Relaxed structures from a DFT study of Cd on Zn's site at the Te core of the 30° Shockley partial in ZnTe (F-43m)

They can include metastable forms and reference structures, such as a clean host or a free molecule. Learned potentials proposed many of the starting structures, and made any amorphous part.

Carriers that the clean core traps (288 Te and 288 Zn atoms, charge -2), relaxed in r2SCAN:
576
Lattice="23.1802 -21.2111 1.0321 21.8721 21.2111 -1.1864 0 0 17.2967" pbc="T T T"
Te 11.875 10.118 -0.569
Zn 29.391 11.078 -0.528
Te 29.389 13.701 -0.489
Te 16.93 6.587 -0.391
Te 24.456 6.618 -0.359
Zn 19.427 7.471 -0.355
Zn 26.94 7.513 -0.425
Te 19.412 10.125 -0.379
Te 26.911 10.155 -0.435
Zn 14.384 10.993 -0.449
Zn 21.911 11.016 -0.377
Te 14.415 13.656 -0.433
Zn 16.925 14.536 -0.357
Zn 24.421 14.566 -0.381
Zn 24.532 3.973 -0.283
Te 21.922 13.665 -0.346
Te 24.46 17.209 -0.303
Zn 19.501 18.09 -0.252
Zn 22.226 0.436 -0.085
Zn 14.735 0.345 -0.004
Zn 19.898 -3.098 0.103
Zn 27.441 -3.089 0.124
Te 17.424 -3.986 0.169
Te 32.583 -3.88 0.246
Te 15.005 -7.522 0.357
Zn 32.568 -6.557 0.358
Zn 12.474 -3.079 0.355
Zn 10.017 -6.628 0.593
Te 10.001 -4.021 0.645
Zn 35.118 -3.054 0.697
Te 40.169 -4.022 0.76
Zn 5.09 -3.088 0.815
Te 42.837 -0.463 0.915
Te 5.181 -0.439 0.936
Zn 40.374 0.444 0.975
Zn 2.734 0.46 1.04
Te 35.27 -0.407 1.086
Te 40.547 3.092 1.198
Zn 5.513 3.978 1.282
Zn 35.643 4.067 1.386
Te 35.667 6.693 1.424
Zn 8.106 7.477 1.482
Te 10.688 2.977 1.566
Te 33.158 3.25 1.613
Zn 30.665 7.575 1.584
Te 30.65 10.201 1.61
Zn 13.171 3.903 1.718
Te 13.151 6.577 1.671
Te 28.2 6.637 1.729
Te 15.649 10.121 1.726
Zn 25.66 11.037 1.735
Zn 28.156 14.585 1.69
Zn 28.26 3.993 1.809
Te 20.702 6.605 1.816
Zn 15.653 7.458 1.757
Zn 23.194 7.493 1.803
Te 23.167 10.14 1.782
Zn 18.152 11.003 1.779
Te 18.173 13.658 1.808
Te 25.662 13.678 1.769
Zn 20.677 14.549 1.822
Te 18.286 3.071 1.874
Te 25.793 3.086 1.885
Zn 20.771 3.956 1.893
Te 20.728 17.199 1.903
Zn 23.233 18.107 1.874
Te 30.895 -0.445 2.023
Zn 11.17 0.303 1.982
Zn 25.979 0.444 2.038
Te 23.505 -0.451 2.082
Zn 18.498 0.429 2.092
Te 16.049 -0.472 2.166
Te 26.152 -18.1 2.292
Zn 21.172 -17.216 2.324
Te 21.174 -3.978 2.272
Te 28.727 -3.969 2.32
Zn 16.166 -3.107 2.336
Zn 23.66 -3.096 2.253
Te 21.247 -14.568 2.399
Te 28.753 -14.571 2.406
Zn 23.752 -13.682 2.378
Te 23.774 -11.03 2.398
Zn 26.279 -10.152 2.415
Zn 18.776 -10.145 2.438
Te 18.75 -7.506 2.412
Te 26.268 -7.498 2.375
Zn 21.238 -6.622 2.361
Zn 28.775 -6.624 2.424
Zn 31.235 -3.077 2.355
Zn 33.2 0.729 2.364
Zn 16.289 -13.662 2.492
Te 31.301 -11.059 2.502
Te 16.285 -11.028 2.52
Te 33.823 -7.494 2.546
Zn 13.754 -6.65 2.534
Te 13.715 -4.031 2.485
Zn 33.808 -10.172 2.605
Zn 11.281 -10.152 2.682
Te 11.266 -7.53 2.725
Zn 36.344 -6.657 2.754
Te 36.404 -4 2.834
Zn 8.807 -3.099 2.851
Zn 38.935 -3.13 2.932
Te 6.305 -3.996 2.952
Te 8.861 -0.473 3.086
Te 39.15 -0.479 3.13
Zn 6.44 0.484 3.09
Zn 44.066 0.451 3.099
Te 1.478 -0.448 3.188
Zn 36.695 0.413 3.201
Te 6.776 3.114 3.447
Zn 39.324 3.992 3.378
Te 36.847 3.079 3.493
Zn 9.366 3.926 3.639
Zn 34.421 7.574 3.603
Te 9.352 6.596 3.669
Zn 31.926 4.171 3.769
Te 31.909 6.771 3.753
Zn 11.872 7.45 3.813
Te 11.879 10.131 3.758
Zn 29.399 11.062 3.794
Te 29.392 13.691 3.835
Te 14.507 3.052 3.936
Te 16.933 6.595 3.936
Zn 26.944 7.517 3.896
Te 19.413 10.128 3.944
Te 26.912 10.156 3.887
Zn 14.387 11.004 3.879
Zn 21.911 11.018 3.947
Te 14.412 13.667 3.897
Zn 24.422 14.566 3.942
Te 29.517 3.103 3.959
Zn 16.996 3.94 4.018
Zn 24.53 3.97 4.04
Te 24.46 6.616 3.964
Zn 19.43 7.476 3.972
Te 21.923 13.666 3.976
Zn 16.924 14.539 3.974
Te 24.461 17.21 4.017
Te 22.053 3.08 4.069
Zn 19.496 18.092 4.079
Te 27.193 -0.453 4.24
Zn 22.244 0.437 4.233
Zn 29.647 0.439 4.185
Te 12.354 -0.498 4.311
Te 19.778 -0.455 4.263
Zn 14.787 0.424 4.316
Te 24.933 -3.978 4.433
Zn 19.907 -3.097 4.427
Te 22.399 -18.109 4.479
Zn 24.916 -17.214 4.462
Te 24.996 -14.561 4.537
Te 22.499 -7.504 4.528
Zn 24.996 -6.625 4.527
Te 17.436 -3.991 4.497
Zn 27.431 -3.094 4.454
Te 17.514 -14.574 4.637
Zn 20.007 -13.683 4.57
Zn 27.516 -13.688 4.571
Te 20.021 -11.036 4.594
Te 27.54 -11.027 4.583
Zn 22.518 -10.151 4.56
Te 30.064 -7.489 4.602
Zn 17.492 -6.626 4.579
Te 32.597 -3.893 4.571
Zn 12.455 -3.107 4.637
Zn 15.035 -10.151 4.695
Zn 30.059 -10.162 4.658
Te 15.013 -7.524 4.686
Zn 32.572 -6.571 4.682
Te 12.538 -11.011 4.83
Zn 10.022 -6.648 4.911
Te 10.002 -4.033 4.983
Zn 35.149 -3.107 4.995
Zn 33.147 0.728 5.037
Te 40.163 -4.018 5.098
Zn 5.091 -3.087 5.132
Te 5.189 -0.439 5.242
Te 42.82 -0.461 5.256
Zn 40.348 0.442 5.331
Te 35.444 -0.471 5.373
Zn 10.045 0.305 5.408
Zn 2.742 0.462 5.353
Te 40.54 3.092 5.529
Zn 5.53 3.974 5.622
Zn 35.655 4.057 5.663
Te 35.67 6.685 5.738
Te 10.584 2.97 5.808
Zn 8.115 7.459 5.841
Te 33.176 3.228 5.872
Zn 30.662 7.583 5.945
Te 13.126 6.525 5.996
Te 15.641 10.102 6.048
Te 30.65 10.207 5.95
Zn 28.146 14.578 6.012
Zn 13.134 3.822 6.051
Zn 28.255 3.999 6.101
Te 20.706 6.605 6.14
Te 28.197 6.642 6.055
Zn 15.628 7.433 6.083
Zn 23.196 7.492 6.124
Te 23.166 10.138 6.106
Zn 18.145 10.992 6.104
Zn 25.659 11.032 6.059
Te 18.174 13.648 6.131
Te 25.655 13.672 6.093
Zn 20.677 14.545 6.146
Te 18.294 3.072 6.203
Te 25.789 3.088 6.211
Zn 20.778 3.956 6.22
Te 20.735 17.195 6.225
Zn 23.241 18.105 6.197
Te 31.061 -0.387 6.304
Te 23.49 -0.453 6.42
Zn 18.506 0.427 6.406
Zn 25.956 0.445 6.391
Te 16.056 -0.464 6.48
Te 26.162 -18.1 6.615
Te 21.173 -3.98 6.6
Te 28.746 -3.948 6.638
Zn 16.155 -3.105 6.646
Zn 23.658 -3.097 6.58
Zn 21.167 -17.216 6.652
Te 21.246 -14.568 6.723
Te 28.759 -14.575 6.738
Zn 23.75 -13.679 6.702
Te 23.775 -11.027 6.722
Zn 26.281 -10.145 6.737
Te 18.749 -7.507 6.74
Te 26.276 -7.49 6.698
Zn 21.237 -6.623 6.687
Zn 28.784 -6.608 6.743
Zn 31.249 -3.026 6.657
Zn 16.29 -13.665 6.813
Te 31.304 -11.07 6.838
Te 16.286 -11.031 6.846
Zn 18.776 -10.146 6.763
Zn 13.752 -6.632 6.849
Te 13.701 -4.013 6.801
Zn 33.806 -10.169 6.933
Te 33.82 -7.493 6.876
Zn 11.281 -10.144 7.011
Te 11.267 -7.522 7.056
Zn 36.339 -6.649 7.088
Te 36.385 -3.988 7.184
Zn 8.767 -3.062 7.154
Te 6.286 -4.008 7.275
Zn 38.913 -3.116 7.264
Zn 6.478 0.395 7.412
Zn 44.088 0.451 7.416
Te 8.871 -0.507 7.545
Te 39.069 -0.457 7.478
Te 1.497 -0.45 7.507
Zn 36.599 0.497 7.607
Zn 39.318 3.997 7.706
Te 6.76 3.061 7.785
Te 36.819 3.13 7.829
Zn 34.421 7.553 7.923
Zn 9.351 3.795 7.985
Te 9.36 6.515 8.011
Zn 31.932 4.044 8.074
Te 31.929 6.684 8.071
Zn 11.86 7.436 8.132
Te 11.875 10.118 8.079
Zn 29.391 11.078 8.12
Zn 26.94 7.513 8.223
Te 26.911 10.155 8.213
Zn 14.384 10.993 8.199
Te 14.415 13.656 8.215
Te 29.389 13.701 8.159
Te 14.492 3.013 8.263
Te 29.494 3.119 8.277
Zn 16.97 3.927 8.333
Te 16.93 6.587 8.257
Te 24.456 6.618 8.29
Zn 19.427 7.471 8.293
Te 19.412 10.125 8.269
Zn 21.91 11.016 8.271
Te 21.922 13.665 8.302
Zn 16.925 14.536 8.292
Zn 24.421 14.566 8.267
Te 24.46 17.209 8.346
Zn 29.737 0.494 8.432
Te 22.054 3.08 8.396
Zn 24.532 3.973 8.365
Zn 19.501 18.09 8.397
Te 12.339 -0.55 8.507
Te 27.263 -0.443 8.545
Te 19.762 -0.455 8.591
Zn 14.735 0.345 8.645
Zn 22.226 0.436 8.564
Te 22.404 -18.109 8.8
Zn 24.919 -17.213 8.781
Zn 25.002 -6.621 8.85
Te 17.424 -3.986 8.818
Te 24.943 -3.971 8.756
Zn 19.898 -3.098 8.751
Zn 27.442 -3.089 8.773
Te 24.995 -14.56 8.859
Zn 20.008 -13.681 8.895
Zn 27.511 -13.682 8.891
Te 20.024 -11.034 8.919
Te 27.539 -11.022 8.906
Zn 22.521 -10.149 8.884
Te 22.504 -7.501 8.852
Te 30.061 -7.479 8.925
Zn 17.485 -6.623 8.903
Te 32.583 -3.88 8.894
Te 17.513 -14.569 8.963
Zn 15.03 -10.152 9.017
Zn 30.054 -10.147 8.976
Te 15.005 -7.522 9.005
Zn 32.568 -6.557 9.007
Zn 12.474 -3.079 9.004
Te 12.536 -11.028 9.151
Zn 10.017 -6.628 9.241
Te 10.001 -4.021 9.293
Zn 35.119 -3.054 9.346
Te 40.169 -4.022 9.409
Zn 5.09 -3.088 9.463
Te 42.837 -0.464 9.564
Te 5.181 -0.439 9.584
Zn 40.374 0.444 9.623
Te 35.27 -0.407 9.734
Zn 2.734 0.46 9.688
Te 40.547 3.092 9.847
Zn 5.513 3.978 9.93
Zn 35.643 4.067 10.034
Te 35.667 6.693 10.073
Zn 8.106 7.477 10.131
Te 10.688 2.977 10.214
Zn 30.665 7.575 10.232
Te 33.158 3.25 10.261
Te 13.151 6.577 10.319
Te 30.65 10.201 10.258
Zn 28.156 14.585 10.339
Zn 13.171 3.903 10.366
Te 28.2 6.636 10.377
Zn 15.653 7.458 10.405
Te 15.649 10.121 10.374
Te 23.167 10.14 10.43
Zn 18.152 11.003 10.428
Zn 25.66 11.037 10.383
Te 25.662 13.678 10.417
Te 18.286 3.071 10.522
Te 25.793 3.086 10.533
Zn 20.771 3.956 10.542
Zn 28.26 3.993 10.457
Te 20.702 6.605 10.464
Zn 23.194 7.493 10.451
Te 18.173 13.658 10.456
Zn 20.677 14.549 10.47
Zn 23.233 18.107 10.522
Zn 11.17 0.303 10.631
Te 20.728 17.199 10.552
Te 23.505 -0.451 10.731
Te 30.896 -0.445 10.671
Zn 18.498 0.429 10.741
Zn 25.979 0.444 10.686
Te 16.049 -0.472 10.814
Te 26.152 -18.1 10.941
Te 21.174 -3.978 10.92
Zn 23.66 -3.096 10.901
Zn 21.172 -17.216 10.973
Te 21.247 -14.568 11.047
Zn 23.752 -13.682 11.027
Te 23.774 -11.03 11.047
Te 26.268 -7.498 11.024
Zn 21.238 -6.622 11.009
Te 28.727 -3.969 10.968
Zn 16.166 -3.107 10.985
Zn 31.235 -3.077 11.004
Zn 33.202 0.729 11.016
Te 28.753 -14.571 11.055
Zn 16.289 -13.662 11.14
Zn 26.28 -10.152 11.063
Zn 18.776 -10.145 11.086
Te 18.75 -7.506 11.061
Zn 28.775 -6.624 11.072
Te 13.715 -4.031 11.133
Te 31.301 -11.059 11.15
Te 16.285 -11.028 11.168
Te 33.823 -7.494 11.194
Zn 13.754 -6.65 11.182
Zn 11.281 -10.152 11.33
Zn 33.808 -10.172 11.253
Te 11.266 -7.53 11.374
Zn 36.344 -6.657 11.403
Te 36.405 -4 11.483
Zn 8.807 -3.099 11.499
Te 6.305 -3.996 11.6
Zn 38.935 -3.13 11.581
Te 8.861 -0.473 11.734
Zn 6.44 0.484 11.738
Zn 44.066 0.451 11.748
Te 39.151 -0.479 11.778
Te 1.478 -0.448 11.836
Zn 36.695 0.413 11.849
Zn 39.324 3.992 12.026
Te 6.776 3.114 12.096
Te 36.847 3.079 12.141
Zn 9.366 3.926 12.288
Te 9.352 6.596 12.317
Zn 34.421 7.574 12.251
Zn 31.926 4.171 12.417
Te 31.908 6.771 12.401
Te 11.879 10.131 12.407
Zn 29.399 11.062 12.442
Zn 11.872 7.45 12.462
Zn 26.944 7.517 12.544
Te 26.912 10.156 12.536
Zn 14.387 11.004 12.528
Te 14.412 13.667 12.545
Te 29.392 13.691 12.484
Te 14.507 3.052 12.584
Te 29.517 3.102 12.608
Te 16.933 6.595 12.585
Te 24.46 6.616 12.612
Zn 19.43 7.476 12.62
Te 19.413 10.128 12.593
Zn 21.911 11.018 12.595
Te 21.923 13.666 12.624
Zn 16.924 14.539 12.622
Zn 24.422 14.566 12.59
Te 22.053 3.08 12.717
Zn 16.996 3.94 12.666
Zn 24.53 3.97 12.688
Te 24.461 17.21 12.665
Zn 19.496 18.092 12.728
Zn 29.646 0.439 12.833
Te 19.778 -0.455 12.911
Te 27.193 -0.453 12.889
Zn 22.244 0.437 12.881
Te 12.354 -0.498 12.96
Zn 14.787 0.424 12.965
Te 22.399 -18.109 13.127
Zn 24.916 -17.214 13.111
Te 17.436 -3.991 13.146
Te 24.933 -3.978 13.081
Zn 19.907 -3.097 13.075
Zn 27.431 -3.094 13.103
Te 24.996 -14.561 13.185
Zn 20.007 -13.683 13.218
Zn 27.516 -13.688 13.219
Te 20.021 -11.036 13.243
Te 27.54 -11.027 13.232
Zn 22.518 -10.151 13.208
Te 22.499 -7.504 13.177
Zn 17.492 -6.626 13.227
Zn 24.996 -6.625 13.175
Te 32.597 -3.893 13.219
Te 17.514 -14.574 13.286
Zn 15.035 -10.151 13.344
Zn 30.059 -10.162 13.306
Te 15.013 -7.524 13.334
Te 30.064 -7.489 13.251
Zn 32.571 -6.571 13.33
Zn 12.455 -3.107 13.285
Te 12.538 -11.011 13.478
Zn 10.022 -6.648 13.56
Te 10.002 -4.033 13.631
Zn 35.149 -3.107 13.644
Te 40.163 -4.019 13.747
Zn 33.145 0.728 13.684
Zn 5.091 -3.087 13.781
Te 42.82 -0.461 13.904
Te 5.189 -0.439 13.89
Te 35.444 -0.471 14.021
Zn 40.348 0.442 13.98
Zn 2.742 0.462 14.001
Zn 10.045 0.305 14.056
Te 40.54 3.092 14.178
Zn 5.53 3.974 14.27
Zn 35.655 4.057 14.311
Te 35.67 6.685 14.386
Te 10.584 2.97 14.456
Te 33.175 3.228 14.52
Zn 8.115 7.459 14.489
Te 13.126 6.525 14.644
Zn 30.662 7.583 14.593
Te 30.65 10.208 14.598
Zn 13.134 3.822 14.699
Zn 28.255 3.999 14.749
Te 28.197 6.642 14.704
Zn 15.628 7.433 14.731
Te 15.641 10.102 14.696
Zn 25.659 11.032 14.707
Te 25.655 13.672 14.741
Zn 28.146 14.578 14.661
Te 20.706 6.605 14.788
Zn 23.196 7.492 14.773
Te 23.166 10.138 14.754
Zn 18.145 10.992 14.753
Te 18.174 13.648 14.779
Zn 20.677 14.545 14.794
Zn 23.241 18.105 14.845
Te 18.294 3.072 14.851
Te 25.789 3.088 14.859
Zn 20.778 3.956 14.868
Te 20.735 17.195 14.873
Te 31.06 -0.387 14.953
Zn 25.956 0.445 15.04
Te 16.056 -0.465 15.129
Te 23.49 -0.453 15.068
Zn 18.506 0.427 15.054
Te 21.173 -3.98 15.249
Zn 23.658 -3.097 15.228
Te 26.162 -18.1 15.263
Zn 21.167 -17.216 15.3
Te 26.276 -7.49 15.346
Zn 21.237 -6.623 15.336
Te 28.746 -3.949 15.286
Zn 16.155 -3.105 15.295
Zn 31.249 -3.026 15.305
Te 21.246 -14.568 15.372
Te 28.759 -14.575 15.386
Zn 23.75 -13.679 15.35
Te 23.775 -11.027 15.37
Zn 18.776 -10.147 15.412
Zn 26.281 -10.145 15.386
Te 18.749 -7.507 15.389
Zn 28.783 -6.608 15.391
Te 13.701 -4.013 15.449
Zn 16.29 -13.665 15.461
Te 31.304 -11.07 15.486
Te 16.286 -11.031 15.494
Te 33.82 -7.493 15.524
Zn 13.752 -6.632 15.497
Zn 33.806 -10.169 15.581
Zn 11.281 -10.144 15.66
Te 11.267 -7.522 15.704
Zn 36.339 -6.649 15.736
Te 36.385 -3.988 15.832
Zn 8.767 -3.062 15.802
Te 6.287 -4.008 15.923
Zn 38.913 -3.116 15.912
Te 39.068 -0.458 16.126
Zn 6.478 0.395 16.061
Zn 44.088 0.451 16.064
Te 8.871 -0.507 16.193
Te 1.497 -0.45 16.155
Zn 36.598 0.497 16.256
Te 6.76 3.06 16.433
Zn 39.318 3.997 16.355
Te 36.819 3.13 16.478
Zn 9.351 3.795 16.633
Zn 34.421 7.553 16.571
Zn 31.932 4.044 16.723
Te 9.36 6.515 16.66
Te 31.929 6.684 16.719
Zn 11.86 7.436 16.78
Te 14.492 3.013 16.911
Te 29.494 3.119 16.925
Te 22.054 3.08 17.045
Zn 16.97 3.927 16.982
Zn 29.736 0.494 17.08
Te 12.339 -0.55 17.155
Te 19.762 -0.455 17.24
Te 27.262 -0.443 17.193
Te 22.404 -18.109 17.448
Zn 24.919 -17.213 17.429
Te 24.943 -3.971 17.404
Te 24.995 -14.56 17.508
Zn 20.008 -13.681 17.543
Zn 27.511 -13.683 17.54
Zn 22.521 -10.149 17.533
Te 22.504 -7.501 17.5
Zn 25.002 -6.621 17.498
Te 17.512 -14.569 17.611
Te 20.024 -11.034 17.567
Te 27.539 -11.022 17.554
Zn 30.054 -10.147 17.624
Te 30.061 -7.479 17.573
Zn 17.485 -6.623 17.551
Zn 15.03 -10.152 17.666
Te 12.536 -11.028 17.799
